DFT results

transition-state theory on PBEsol with r2SCAN+rVV10's prefactor run on isolated Sb atom on bare Si(100) with tilted surface dimers in p(2×2) order (remark: the same calculation in r2SCAN+rVV10 missed its lab check on barriers; the search for paths was incomplete; the adatom is metastable, as it's lower once it enters or rearranges the surface; probably depends on the cell's size) finished: rate per path of hopping in the second easiest direction (25 °C) = 0.00013 s⁻¹, rate per path of hopping in the second easiest direction (100 °C) = 0.21 s⁻¹, rate per path of hopping in the second easiest direction (250 °C) = 950 s⁻¹, rate per path of hopping in the second easiest direction (400 °C) = 100000 s⁻¹
transition-state theory on r2SCAN+rVV10 run on a single Ni adatom on Cu(110) under 1.5% of biaxial compression (remark: not checked against measurements) finished: rate per path of hopping in the second easiest direction (25 °C) = 2.9e-12 s⁻¹, rate per path of hopping in the second easiest direction (100 °C) = 2.2e-07 s⁻¹, rate per path of hopping in the second easiest direction (250 °C) = 0.078 s⁻¹, rate per path of hopping in the second easiest direction (400 °C) = 93 s⁻¹